Calculated properties

## Sr3CaSn4O12 [Pm]
r2SCAN meta-GGA results
convex hull distance ΔE_hull: 8 meV per atom
cohesive energy: 5.21 eV/atom
crystallographic density Dx: 6.17 g cm⁻³
formation energy per atom including spin-orbit coupling: -2.473 eV/atom

## SrY3Al8 [#160]
r2SCAN meta-GGA results
average volume per atom: 20.9 Å³ per atom

## Ag4ZnAl2 [#166]
r2SCAN meta-GGA results
absorption cross section per particle volume (C_abs/V) for a small sphere immersed in water, 400 to 700 nm: 21 μm²/μm³
absorption cross section per particle volume (C_abs/V) for a small sphere immersed in water, 700 to 1350 nm: 1.7 μm²/μm³

## Hf2V3Ge [#194]
r2SCAN meta-GGA results
Hf 5d projected DOS at the Fermi level (states/eV per Hf atom): 0.44
V 3d projected DOS at the Fermi level (states/eV per V atom): 0.51
Ge 4s projected DOS at the Fermi level (states/eV per Ge atom): 0.016
Ge 4p projected DOS at the Fermi level (states/eV per Ge atom): 0.12